DFT results

| compound | symmetry | case | theory | result |
|---|---|---|---|---|
| GaSe (gallium selenide) | P$\bar{6}$m2 | nanosheet, 2 layers | PBE+D3(BJ) | mean nearest-neighbour distance 2.468 Å; out-of-plane distance between the outermost atoms 12.79 Å; average layer-to-layer distance 7.961 Å |
| rutile-type iridium oxide | - | (100) slab, 4.5 Å film | PBE | mean nearest-neighbour distance 1.958 Å; film thickness (nucleus to nucleus) 4.092 Å; minimum interatomic distance 1.957 Å |